DFT results

r²SCAN run on Sc₂Mo₄Ga₃C₃ (No. 15) finished: states at the Fermi level = 0.46 per eV per atom
r²SCAN run on SrRh₄B₄ (No. 86) finished: mean Bader basin volume (Sr) = 16.4 Å³, mean Bader basin volume (Rh) = 16.0 Å³, mean Bader basin volume (B) = 8.5 Å³